First-principles data

When Tiᵢ migration in disilicon dinitride oxide (orthorhombic, q = +2, unpaired electrons: 2) is calculated with RPA+ on r2SCAN's orbitals (remark: this method missed its lab check), the E_mig for diffusion along [0 0 1] is 0.95 eV. We ran r2SCAN+rVV10 on a (100)-oriented MgMnGa₄Se₈ surface (No. 81) (top layer Se, then half a layer of Se and MgGa₂, from the bulk band edges) and found that its electron affinity is 4.5 eV. When a W atom occupying a Hf lattice site complexed with a Si atom occupying a Hf lattice site in ordered Hf₀.₅Zr₀.₅O₂ (No. 7) (alloy in an ordered configuration) is calculated with HSE06 hybrid DFT (remark: some electrons of Si_Hf–W_Hf(-6) may be the host's own; Si_Hf–W_Hf(-6) may not be converged; the host may rearrange around Si_Hf–W_Hf(-6); some electrons of Si_Hf(-2) may be the host's own; some electrons of W_Hf(-4) may be the host's own), the pair binding energy (positive if bound) for Si_Hf[2−] + W_Hf[4−] -> (Si_Hf-W_Hf)[6−] is -0.38 eV. When a (101)-oriented SrCaSn surface (No. 62) (top layer SrSn, then Sr) is calculated with r2SCAN meta-GGA, the occupied surface-state energy referenced to the valence band top is 0.11 eV and the direction-averaged surface stress (tensile positive) is 0.0 N/m. When AgTa4S8 (Pm) is calculated with r2SCAN+rVV10, the area-normalized exfoliation energy is 25.2 meV Å⁻², the layer exfoliation energy (ΔE_exf) is 37 meV per atom, the Fermi-level DOS of the isolated layer is 0.37 per eV per atom, the vacuum potential jump across the isolated layer is 0.07 eV and the layer thickness between outermost atomic planes is 10.30 Å. When a (110)-oriented Ti₅Te surface (No. 65) (top layer Ti, then Ti and Ti) is calculated with r2SCAN meta-GGA, the work function is 3.6 eV. When a (010)-oriented Y₂Ir₃Si₅ surface (No. 72) (top layer Si, then Ir) is calculated with r2SCAN meta-GGA, the work function is 4.0 eV. We ran r2SCAN+rVV10 with HSE06 band edges on a F atom occupying a Se lattice site in HgCdTeSe (No. 160) (under the most favorable growth conditions for the defect) and found that its E_form (EF at midgap) is 1.14 eV. When an Al atom occupying a Si lattice site in silicon dioxide (No. 9) (Wyckoff position 4a at (0, 0.13, 0), chemical potentials most favourable to the defect) is calculated with r2SCAN with HSE06 band edges (remark: further charges may be stable), the E_form (EF at midgap) is 0.63 eV. When a (111)-oriented high-pressure cubic palladium(II) fluoride surface (top layer 3 F, then F, from the bulk band edges) is calculated with HSE06 hybrid DFT, the electron affinity is 4.7 eV. When the (110) surface of Cu2InAlSe4 (I-4) (ending in CuInSe2 over Se, from the bulk band edges) is calculated with HSE06 hybrid DFT, the ionization potential (IP) is 5.8 eV. We ran r2SCAN with HSE06 band edges on an Al atom occupying a Zn lattice site in Zn₂Sn₂AsP₃ (No. 5) (under the most favorable growth conditions for the defect) and found that its formation energy at the VBM for charge state +1 is -0.44 eV, its formation energy at the VBM for charge state 0 is 0.95 eV and its formation energy at the VBM for charge state -1 is 3.11 eV. We ran r2SCAN meta-GGA on a random alloy of ScAs₀.₂₆₇S₀.₇₃₃ (No. 225) and found that its volume per atom is 18 A^3/atom. We ran r2SCAN+rVV10 with HSE06 band edges on an As atom occupying a Si lattice site in silicon diselenide (No. 140) and found that its ε(+/0) − Ev is 0.52 eV, its Ec − ε(+/0) is 1.98 eV, its ε(0/−) − Ev is 1.38 eV and its Ec − ε(0/−) is 1.12 eV. We ran HSE06 hybrid DFT on the (110) surface of ZnV2O6 (Pbcn) (ending in O over O and V, from the bulk band edges) and found that its electron affinity is 6.0 eV. When a (101̄0)-oriented CoNb₄S₈ surface (No. 194) (top layer 2 Nb, then 4 S) is calculated with r2SCAN meta-GGA, the outward relaxation of surface Nb atoms relative to the slab center is -0.30 Å.